## CaZnSi₂ (space group No. 166), on the lattice of CaZnGa2
AM05 results
mean density of states in a window of roughly ±0.2 eV centred on EF: 0.395 states/eV per atom
mean Fermi velocity ⟨vF⟩: 6.953 10⁵ m/s

## Sc₂InAlN₄ (space group No. 99)
DFT-PBEsol results
remark: doubtful: the gap is so narrow that the bands may be crossed or inverted
calculated band gap Eg: 0.09 eV

## C (space group R-3m), +3.6% uniaxial strain along [0001]
vdW-DF-C09 results
lowest zone-center optical phonon frequency (negative if imaginary): 34.32 1/cm

## Sn₂PtS₃Se₃ (space group No. 156), -1.2% uniaxial strain along [0001]
HISS results
calculated minimum vertical band gap: 2.131 eV

## NaLiSrSe₂ (space group No. 156)
DFT (r2SCAN) results
average ε∞: 4.153
polarization-averaged long-wavelength refractive index: 2.038
birefringence (ne − no): -0.013

## Ni₂AuGa (space group No. 225)
DFT (r2SCAN) results
average volume per atom: 13.0 Å³/atom

## Sc₃Au₂Zn (space group No. 123)
DFT-PBEsol results
elastic constant C33: 126.8 GPa
elastic constant C44: 60.16 GPa
Poisson's ratio (Hill): 0.324
isotropic aggregate VP: 4.231 km s⁻¹
speed of sound (shear waves, polycrystal): 2.158 km s⁻¹
Debye characteristic temperature from elastic data: 271.9 K

## WMo3S6Te2 (space group P3m1), +1.2% biaxial strain in the (0001) plane
M05 results
calculated minimum vertical band gap: 2.228 eV

## Al₇P₂As₂Sb₃ (space group No. 119)
DFT-PBEsol results
mh* (harmonic average over directions): 0.232 mₑ
VRH shear modulus G: 35.26 GPa
E_VRH: 89.87 GPa
elastic constant C11: 121.6 GPa
elastic constant C12: 28.87 GPa

## LaRhGe (space group No. 187)
RPA@r2SCAN results
formation energy from the elements: -0.79 eV/atom

## MgCd₅S₆ (space group No. 21)
DFT (r2SCAN) results
calculated density: 4.327 g/cm³
avg. NN distance rNN: 2.506 Å
lattice parameter along the a axis: 5.842 Å
lattice constant b: 17.52 Å
c-axis lattice parameter: 5.841 Å
S-site bond length averaged over the 4 nearest neighbours: 2.530 Å

## SrCa₂O₃ (space group No. 164)
DFT (r2SCAN) results
CBM effective mass: 0.55 mₑ

## In₅AlP₃As₃ (space group No. 156)
DFT (r2SCAN) results
calculated band gap Eg: 0.79 eV

## MgSnS2 (space group P3m1)
SCAN results
mh* (harmonic average over directions): 0.761 mₑ

## Cd₅HgS₄Se₂ (space group No. 5)
rVV10 results
calculated density: 6.007 g/cm³
avg. NN distance rNN: 2.538 Å
lattice parameter along the a axis: 20.59 Å
lattice constant b: 4.090 Å
c-axis lattice parameter: 7.261 Å
interaxial angle β in the conventional cell: 108.5 deg

## PdCu₄In (space group No. 65)
SG4 results
mean density of states in a window of roughly ±0.4 eV centred on EF: 0.351 states/eV per atom

## Y2PdZnAl4 (space group Amm2)
hybrid DFT (HSE06) results
calculated band gap Eg: 0.00 eV

## InAl₂GaAsSb₃ (space group No. 6)
PET-MAD-S 1.6 (machine-learned potential) results
VRH shear modulus G: 27.00 GPa
E_VRH: 69.06 GPa
highest phonon frequency at q = 0 for the cell used in the calculation: 326.9 1/cm
enthalpy of mixing ΔH_mix from the Pm end members InAl₃AsSb₃ and InGa₃AsSb₃: -9.512 meV per atom
Poisson's ratio (Hill): 0.279
Vickers hardness predicted by an empirical model: 4.078 GPa

## TiNbC2 (space group R-3m)
r2SCAN-L results
formation energy from the elements: -0.86 eV/atom

## In₂Se₅S (space group No. 1), +1% uniaxial strain along [001]
r2SCAN+D3(BJ) results
remark: without LO-TO splitting
ω_max(Γ): 296 1/cm

## Hf₂Ti₃Rh (space group No. 166)
DFT (r2SCAN) results
c-axis resistivity scaling figure of merit (ρ0λ): 13.76 10⁻¹⁶ Ω m²

## La₂GaSi₃ (space group No. 5)
r2SCAN+SOC results
mean density of states in a window of roughly ±0.4 eV centred on EF: 0.380 states/eV per atom

## Pb3ZnSe2Te2 (space group R-3m)
HSE03 results
average volume per atom: 29.0 Å³/atom

## LiTiRhSi (space group F-43m)
DFT-PBEsol results
remark: without LO-TO splitting
ω_max(Γ): 473 1/cm

## CdIn2SeTe3 (space group P1)
DFT-PBEsol results
average volume per atom: 33.0 Å³/atom

## Be₂SnZn₂S₅ (space group No. 44)
PET-OMat-S+D3(BJ) (machine-learned potential) results
average volume per atom: 18.5 Å³/atom

## ZnPb₄Se₂Te₃ (space group No. 119), on the lattice of ZnHg4Se2Te3
DFT (r2SCAN) results
remark: without LO-TO splitting
ω_max(Γ): 240 1/cm

## CsScS₂ (space group No. 166)
SevenNet-l3i5 (machine-learned potential) results
average volume per atom: 26.1 Å³/atom

## Ca₄AsS₂Cl (space group No. 139)
DFT (LDA) results
average volume per atom: 23.0 Å³/atom

## CsKIn₂Pb₂ (space group No. 99)
SOGGA results
remark: without LO-TO splitting
ω_max(Γ): 128 1/cm

## wurtzite CdSe (space group P63mc), +1% biaxial strain in the (10-10) plane
DFT (LDA) results
lowest zone-center optical phonon frequency (negative if imaginary): 33.78 1/cm

## Ca3Sc2O6 (space group I4/mmm), at 6 GPa
PET-OMAD-S (machine-learned potential) results
average volume per atom: 12.9 Å³/atom